DFT results

Task: estimate the r²SCAN result for Zn$_{2}$SrF$_{2}$ [P$\bar{3}$m1].
Answer: total magnetic moment per atom 0.00 μ_B/atom

Q: What does HSE give for Zr$_{2}$N$_{2}$Se [P6$_{3}$/mmc]?
A: The theoretical band gap is 1.16 eV.

Q: What does r²SCAN give for GaPdEu [Pnma]?
A: The mean atomic volume is 21.0 Å³ per atom.

Q: What does r²SCAN give for Ag2CaO2 [I41/amd]?
A: The mean atomic volume is 15.3 Å³ per atom.

Q: What does r²SCAN+rVV10 give for PdBeF$_{6}$ [P$\bar{1}$]?
A: The theoretical density is 4.29 g/cm^3 and the atomisation energy per atom is 3.87 eV/atom.

Q: What does r²SCAN+rVV10 give for VCsTe$_{2}$ [P4$_{2}$22]?
A: The total magnetic moment per atom is 0.50 μ_B/atom.

Q: What does r²SCAN+rVV10 give for BiBaO$_{2}$Br [I4$_{1}$/amd]?
A: The theoretical density is 6.60 g/cm^3, the decomposition energy (negative if stable) is 34 meV per atom and the atomisation energy per atom is 4.55 eV/atom.

Q: What does r²SCAN+U give for TcCoCl$_{6}$ [R$\bar{3}$]?
A: The total magnetic moment per atom is 0.00 μ_B/atom.

Task: estimate the r²SCANh result for AlSb$_{3}$O$_{8}$ [C2].
Answer: mean atomic volume 12.7 Å³ per atom

Task: estimate the r²SCAN result for AuLaOSe [Cmme].
Answer: mean atomic volume 20.8 Å³ per atom

Task: estimate the rev-vdW-DF2 result for zirconium monochloride [P$\bar{3}$m1].
Answer: total magnetic moment per atom 0.00 μ_B/atom

Q: What does GGA-PBE give for MnThC [P4$_{2}$/mmc]?
A: The theoretical band gap is 0.00 eV.

Task: estimate the r²SCAN+rVV10 result for cubic perovskite cesium calcium fluoride [Pm$\bar{3}$m].
Answer: formation enthalpy -3.80 eV/atom

Task: estimate the GGA-PBEsol result for PbK$_{4}$O$_{3}$ [P2$_{1}$].
Answer: total magnetic moment per atom 0.00 μ_B/atom

Q: What does HSEsol give for La$_{2}$IBr$_{2}$ [C2/m]?
A: The mean atomic volume is 35.1 Å³ per atom.

Task: estimate the r²SCAN+rVV10 result for CeCs$_{2}$I$_{4}$Cl$_{2}$ [I4/mmm].
Answer: formation enthalpy -1.85 eV/atom

Task: estimate the r²SCAN result for FeCoBaNaO$_{4}$ [Pc].
Answer: highest magnetic moment on any atom 3.47 μB, magnetization 0.00 T and min(E$_{non}$-FM) − E$_{FM}$ -186 meV per magnetic atom

Task: estimate the r²SCAN+U result for CdVO3 [Pnma].
Answer: formation enthalpy -2.06 eV/atom

Q: What does r²SCAN give for AgLuSrTe$_{3}$ [Cmcm]?
A: The total magnetic moment per atom is 0.00 μ_B/atom.

Q: What does r²SCAN give for TiBe$_{2}$BaO$_{5}$ [R3m]?
A: The mean atomic volume is 10.7 Å³ per atom.

Q: What does HSE give for TaBiRa$_{2}$O$_{6}$ [Fm$\bar{3}$m]?
A: The total magnetic moment per atom is 0.00 μ_B/atom.

Task: estimate the GGA-PBE result for Z phase (TaCrN).
Answer: formation enthalpy -0.76 eV/atom

Task: estimate the r²SCAN result for LuZn2 [Fd-3m].
Answer: theoretical density 9.51 g/cm^3, decomposition energy (negative if stable) 55 meV per atom, atomisation energy per atom 2.79 eV/atom and DOS at the Fermi level 0.55 per eV per atom

Task: estimate the PBEsol+DMFT at 600 K result for zinc-blende cobalt(II) oxide.
Answer: percentage of magnetic-ion-derived states at the poorer edge of the DMFT gap E$_{g}$, reported as 0 if E$_{g}$ is zero or set by a wide band 0.0 % and site-averaged persistent magnetic moment μ_Co in DMFT 2.8 μB